Simulation summary

Calculations on a Ga atom (bonded to 4 O at 1.83 to 1.90 Å) in amorphous In-Ga oxide (In:Ga = 2:1) (defect-free, quenched sample 6) with r2SCAN with semicore states (remark: such values missed their lab check; a learned potential made the glass) yield a C_Q(⁷¹Ga) of 10.8 MHz.